Q: What does ωB97M-V/SMD//B3LYP-D4 give for aqueous GeH3-SnH3 (before any attack on the bond shown by the dash)?
A: The Ge-Sn WBO (bond to leaving group) is 0.97, the net atomic charge of the germanium centre from intrinsic atomic orbitals is 0.16 e, the IAO atomic charge on the departing Sn atom is 0.59 e, the ε_HOMO is -9.477 eV and the LUMO energy (may be a diffuse state) is 1.099 eV.

Task: estimate the ωB97M-V/SMD//B3LYP-D4 result for the intermediate in the aqueous oxidation of the Ge-Sn bond of Ge(OH)3-SnH3 (a cluster model of GeSn) by H2O2 (3 further explicit waters, etchant at 1 mol/L, multistep oxidation; at this point: adduct).
Answer: Ge-Sn WBO (bond to leaving group) 0.86, net atomic charge of the germanium centre from intrinsic atomic orbitals 1.21 e and IAO atomic charge on the departing Sn atom 0.60 e

Task: estimate the ωB97M-V/SMD//B3LYP-D4 result for the first transition state in the aqueous oxidation of the Ge-Sn bond of Ge(OH)3-SnH3 (a cluster model of GeSn) by H2O2 (3 further explicit waters, etchant at 1 mol/L, multistep oxidation; at this point: Ge-O forms and 3 H transfers).
Answer: Ge-Sn WBO (bond to leaving group) 0.86, net atomic charge of the germanium centre from intrinsic atomic orbitals 1.24 e, IAO atomic charge on the departing Sn atom 0.52 e and Wiberg index for the partially formed Ge-O bond 0.38

Task: estimate the ωB97M-V/SMD//B3LYP-D4 result for the second transition state in the aqueous oxidation of the Ge-Sn bond of Ge(OH)3-SnH3 (a cluster model of GeSn) by HO2⁻ (3 further explicit waters, etchant at 1 mol/L, multistep oxidation; at this point: Sn-O forms, Ge-Sn breaks, O-O breaks and 2 H transfers).
Answer: Ge-Sn WBO (bond to leaving group) 0.62, net atomic charge of the germanium centre from intrinsic atomic orbitals 1.36 e and IAO atomic charge on the departing Sn atom 0.56 e

Q: What does ωB97M-V/SMD//B3LYP-D4 give for the transition state in the aqueous oxidation of the Ge-Sn bond of GeH2(OH)-SnH3 (a cluster model of GeSn) by HO2⁻ (3 further explicit waters, etchant at 1 mol/L, one-step oxidation; at this point: Ge-O forms, Sn-O forms, Ge-Sn breaks, O-O breaks and H transfer)?
A: The Ge-Sn WBO (bond to leaving group) is 0.62, the net atomic charge of the germanium centre from intrinsic atomic orbitals is 0.85 e, the IAO atomic charge on the departing Sn atom is 0.34 e and the Wiberg index for the partially formed Ge-O bond is 0.58.

Q: What does ωB97M-V/SMD//B3LYP-D4 give for the transition state in the aqueous oxidation of the Ge-Sn bond of GeH2(OH)-SnH3 (a cluster model of GeSn) by H2O2 (3 further explicit waters, etchant at 1 mol/L, one-step oxidation; at this point: Ge-O forms, Sn-O forms, Ge-Sn breaks, O-O breaks and 2 H transfers) (remark: probably too high, as this functional overestimates saddles with a long O-O bond)?
A: The Ge-Sn WBO (bond to leaving group) is 0.63, the net atomic charge of the germanium centre from intrinsic atomic orbitals is 0.72 e, the IAO atomic charge on the departing Sn atom is 0.64 e and the Wiberg index for the partially formed Ge-O bond is 0.29.

Task: estimate the ωB97M-V/SMD//B3LYP-D4 result for the second transition state in the aqueous oxidation of the Ge-Sn bond of GeF3-SnH3 (a cluster model of GeSn) by H2O2 (3 further explicit waters, etchant at 1 mol/L, multistep oxidation; at this point: Ge-O forms and Sn-O breaks).
Answer: Ge-Sn WBO (bond to leaving group) 0.80, net atomic charge of the germanium centre from intrinsic atomic orbitals 1.35 e, IAO atomic charge on the departing Sn atom 0.67 e and Wiberg index for the partially formed Ge-O bond 0.12

Task: estimate the ωB97M-V/SMD//B3LYP-D4 result for the second transition state in the aqueous cleavage of the Ge-Sn bond of GeH3-SnH3 (a cluster model of GeSn) by HF (3 further explicit waters, etchant at 1 mol/L, direct path with no adduct; at this point: 2 H transfers).
Answer: Ge-Sn WBO (bond to leaving group) 0.07, net atomic charge of the germanium centre from intrinsic atomic orbitals 0.82 e and IAO atomic charge on the departing Sn atom 0.18 e

Q: What does ωB97M-V/SMD//B3LYP-D4 give for TS3 (aqueous Ge–Sn cleavage by HF2⁻, GeF3-SnH3 cluster model of GeSn) (3 further explicit waters, etchant at 1 mol/L, associative path; at this point: Ge-Sn breaks)?
A: The Ge-Sn WBO (bond to leaving group) is 0.04, the net atomic charge of the germanium centre from intrinsic atomic orbitals is 1.96 e and the IAO atomic charge on the departing Sn atom is -0.14 e.